{"formula": "MgCu2Na2Te3", "sg": "No. 186", "xc": "DFT (r2SCAN)", "net magnetic moment μ [μB per atom]": 0.0}
{"formula": "Li6NiZn2Ge3", "sg": "Imm2", "xc": "DFT (r2SCAN)", "net magnetic moment μ [μB per atom]": 0.0}
{"formula": "LaAuSb", "sg": "P63/mmc", "xc": "DFT (r2SCAN)", "net magnetic moment μ [μB per atom]": 0.0}
{"formula": "Al2InAu2", "sg": "No. 139", "xc": "DFT (r2SCAN)", "net magnetic moment μ [μB per atom]": 0.0}
{"formula": "Ga3RbGe3Te2", "sg": "No. 38", "xc": "DFT (r2SCAN)", "net magnetic moment μ [μB per atom]": 0.0}
{"formula": "ZrTi2Sb", "sg": "P42/mmc", "xc": "DFT (r2SCAN)", "net magnetic moment μ [μB per atom]": 0.0}
{"formula": "TlCuSe2", "sg": "I-42d", "xc": "r2SCAN+rVV10", "net magnetic moment μ [μB per atom]": 0.0}
{"formula": "AlSr2SbO6", "sg": "No. 146", "xc": "hybrid DFT (HSE06)", "net magnetic moment μ [μB per atom]": 0.0}